First-principles data

1. RuNi2Pt2Pd [P4/mmm, #123], (001) plane strained biaxially by +2%: DFT (PBEsol) out-of-plane strain ε⊥ for the (001) orientation -2.622 %
2. Hf2Ir2Co2InGa [P-4m2, #115], (001) plane strained biaxially by +2%: DFT (r2SCAN) out-of-plane strain ε⊥ for the (001) orientation -1.347 %
3. CuAl6 [I4/mmm, #139], (001) plane strained biaxially by -1.5%: DFT (r2SCAN) out-of-plane strain ε⊥ for the (001) orientation 1.696 %
4. RhPd8 [I4/mmm, #139], (001) plane strained biaxially by +0.75%: DFT (r2SCAN) out-of-plane strain ε⊥ for the (001) orientation -1.089 %
5. PbSnO3 [I4/mcm], -0.75% biaxial strain in the (001) plane: hybrid DFT (HSE06) out-of-plane strain ε⊥ for the (001) orientation 0.644 %
6. Mg2SnSiN4 [I-4, #82], (001) plane strained biaxially by -1.5%: DFT (r2SCAN) out-of-plane strain ε⊥ for the (001) orientation 1.920 %
7. MoPt4 [I4/m, #87], (001) plane strained biaxially by +2.4%: DFT (r2SCAN) out-of-plane strain ε⊥ for the (001) orientation -2.652 %
8. NiSiP2 [P-4m2, #115], (001) plane strained biaxially by -1%: DFT (r2SCAN) out-of-plane strain ε⊥ for the (001) orientation 0.979 %
9. La2Ni2SnSiAs2 [P4mm, #99], (001) plane strained biaxially by +1%: DFT (r2SCAN) out-of-plane strain ε⊥ for the (001) orientation -0.882 %
10. CrRh4 [I4/m], -1% biaxial strain in the (001) plane: DFT (r2SCAN) out-of-plane strain ε⊥ for the (001) orientation 0.938 %
11. Hf3ZrO8 [P-4m2, #115], (001) plane strained biaxially by -2%: DFT (r2SCAN) out-of-plane strain ε⊥ for the (001) orientation 0.981 %
12. BaAl4 [I4/mmm, #139], (001) plane strained biaxially by +0.75%: DFT (r2SCAN) out-of-plane strain ε⊥ for the (001) orientation -0.427 %